Calculated properties

compound  space group  method  remark  net magnetic moment μ [Bohr magnetons per atom]
SrNbO3  Pnma  r2SCAN  -  0.00
C4Nb3Ta5  Pm  r2SCAN  -  0.00
O2Ti-II  -  r2SCAN+rVV10  -  0.00
Nb3O10Ru2  P42/mnm  SCAN  the magnetic order is undecided  0.07
AsOsPSi  Pnma  r2SCAN  -  0.00
Ru2Sm2Sn  C2/c  r2SCAN  4f moments left out  0.00
AlB6Fe4Ni18  Imm2  r2SCAN  the magnetic order is undecided  0.50
CHfZr  Imma  r2SCAN  -  0.00
Ga3Zr  Pm-3m  revTPSS  -  0.00
In8Ga16AsN23  Pm  HSEsol  -  0.00
HfO4Sn  P21/c  r2SCAN  -  0.00
AgGe2LiMg3S8  P-4  r2SCAN  -  0.00
NSTa  P213  r2SCAN+rVV10  -  0.00
ClI2La  Cmcm  r2SCAN+rVV10  -  0.00
Cl5Cs6I  P4/mmm  r2SCAN+rVV10  -  0.00
CoIr2Ta  P4/mmm  r2SCAN  -  0.00